amorphous InGaZnO4 with 6.9 OH per nm², surface Ga atom (bonded to 4 O, and to O of the adsorbate; 2.6 Å below the adsorbate-free surface's top heavy atom) beside intact adsorbed EtOH, coverage 0.86 per nm² by r2SCAN+rVV10 (remark: one small patch, and a learned potential made the glass; the surface is metastable, as it has a lower form) => shortest bond length Ga-O 1.84 Å, longest bond length Ga-O 1.94 Å, bond length Ga-O (to the adsorbate) 2.19 Å
clean β-Ga2O3(010) surface, surface Ga atom (bonded to 3 O, and to O of the adsorbate; 0.1 Å above the adsorbate-free surface's top heavy atom) beside reacted acetylacetone (enol) (split into C5H7O2 (on Ga) and H (on O)), coverage 0.73 per nm² by r2SCAN+rVV10 (remark: the surface is metastable, as it has a lower form; other products may be lower) => shortest bond length Ga-O 1.82 Å, longest bond length Ga-O 1.93 Å, bond length Ga-O (to the adsorbate) 1.91 Å